## scandium bismuth iron oxide (ScBiFe2O6) in Amm2
DSH results
remark: not the ground state
calculated largest eigenvalue gap in the neighborhood of the Fermi level: 4.308 eV
calculated energy separation between the highest filled and lowest empty states: 4.308 eV
highest spin moment of any atom: 4.208 μ_B

## TiO2 in P63/mmc
DFT (PBEsol) results
effective mass of electrons: 0.99 m_e
measured: TiO2 (anatase, I41/amd): electron mass = 1 m_e (approximate)

## In4N3P in P3m1
DFT-LDA results
near-Fermi-level density of states (DOS, window half-width ≈ 0.4 eV): 0.087 states/eV per atom

## MgPd7Sb2As2 in C2/m, neutral V(Pd) (12-fold site), 48-atom cell, from the pure elements
HSE06 hybrid DFT results
remark: doubtful: it includes the strain energy of another functional's geometry
energy of formation: 1.81 eV